Calculated properties

r2SCAN meta-GGA gives an O atom (bonded to 1 In and 2 Ga at 1.83 to 2.19 Å) in low-density a-InGaZnO$_{4}$ (ρ = 5.53 g/cm³) (sample 3, generated by quenching, no defect introduced) (remark: such values missed their lab check; a learned potential made the glass) a ¹⁷O quadrupolar coupling constant C_Q of 4.90 MHz and a quadrupolar asymmetry of 0.23.